Formula & Space group & Theory & Mean Bader basin volume V$_{Bader}$ of Cs [Å^3] & Mean Bader basin volume V$_{Bader}$ of Rb [Å^3] & Mean Bader basin volume V$_{Bader}$ of Cd [Å^3] & Mean Bader basin volume V$_{Bader}$ of As [Å^3] \\
\hline
Cs2Rb2CdAs2 & R-3m & r2SCAN+rVV10 & 43.9 & 34.6 & 39.9 & 51.7 \\